First-principles data

At the r²SCAN level, the (111) face of Heusler Co₂VGa (terminated by half a plane of Ga, with Co beneath) shows an E_vac − EF of 4.74 eV.

At the r2SCAN+rVV10 level, the (0001) face of Y₈C₃O (#166) (terminated by 4 Y, with C₃O beneath) shows an E_vac − EF of 4.06 eV.

According to r2SCAN with HSE06 band edges, Li_Mg in CaMg₃GeN₄ (#8) (site 2a at 0.79 0 0.15) (remark: further charges may be stable) has a number of unpaired electrons per defect of charge 0 of 1 and a number of unpaired electrons per defect of charge -1 of 0.00.

According to r2SCAN+U, the (001) face of RbFeP₂O₇ (#14) (terminated by half a plane of O, with half a plane of O and Rb beneath) has a computed surface gap of 2.36 eV.

At the HSE level, Teᵢ in ordered CdTe₀.₇₅S₀.₂₅ (#31) shows an E(+2/+1) - E_VBM of 0.17 eV, an E_CBM - E(+2/+1) of 1.48 eV, an E(+1/0) - E_VBM of 0.59 eV and an E_CBM - E(+1/0) of 1.05 eV.

According to r2SCAN+rVV10 with HSE06 band edges, Ge_Se in β-GeSe₂ (site 4e at 0.17 0.02 0.19, in the growth that favours it most) has a formation energy at the VBM for charge state +2 of 0.53 eV, a formation energy at the VBM for charge state +1 of 1.21 eV, a formation energy at the VBM for charge state 0 of 1.37 eV, a formation energy at the VBM for charge state -1 of 2.85 eV and a formation energy at the VBM for charge state -2 of 4.64 eV.

According to r2SCAN+U, the (001) face of Ca₄Mn₂O₇ (#64) (O-terminated, with Ca₂MnO₂ beneath, from the bulk band edges) has an E_vac − E_CBM of 2.47 eV.

According to r²SCAN, the (10-11) surface of Chevrel-phase YMo6S8 (R-3) (ending in half a plane of Y over S) has an E_vac − EF of 4.80 eV.

At the r2SCAN+U level, the (001) face of Ca₂GaMoO₆ (#14) (terminated by half a plane of Ca₂O₂, with 2 O beneath, from the bulk band edges) shows an E_vac − E_CBM of 1.74 eV.

According to HSE, the (011̄2) face of calcite-type AlBO₃ (#167) (terminated by half a plane of BO, with O beneath, from the bulk band edges) has an ionization potential of 9.71 eV.

According to r²SCAN, the (130) face of Cu₃Sn (#63) (terminated by half a plane of Sn, with half a plane of Cu, Cu, Cu, 2 Cu and 2 Sn beneath) has an E_vac − EF of 4.46 eV.

According to HSE, Nb_Ti in rutile TiO₂ (#136) (remark: sensitive to the host's soft mode) has an E(+1/0) - E_VBM of 3.16 eV and an E_CBM - E(+1/0) of 0.22 eV. In experiments on TiO2 (phase not stated), the defect level below the conduction band is 0.2 eV (for Nb, donor, impurity ionisation energy) and the defect level below the conduction band is 0.05 eV (for Nb, donor, approximate ionization energy).

According to r2SCAN with HSE06 band edges, Eu_Y in YAP (YAlO₃) has a number of unpaired electrons per defect of charge +1 of 5, a number of unpaired electrons per defect of charge 0 of 6 and a number of unpaired electrons per defect of charge -1 of 7.

At the r²SCAN level, VAs (#63) shows a V/N of 16.4 Å^3/atom.

According to r²SCAN, the (001) face of Ti₄Fe₅Al (#123) (Fe-terminated, with Ti beneath) has an E_vac − EF of 3.84 eV.

At the r²SCAN level, the (110) face of AuBe5-type ZrNi₅ (terminated by 2 Ni, with ZrNi₃ beneath and, on the other side, ZrNi₃-terminated, with 2 Ni beneath) shows a mean surface energy γ of 2.38 J m⁻² and an isotropic part of the mean tensile surface stress of 2.1 N/m.